* HfPtNi2 [P4/mmm]: BEEF-vdW average DOS within approximately ±0.2 eV of the Fermi level 0.311 states/eV per atom, mean magnitude of the group velocity on the Fermi surface 2.441 10⁵ m/s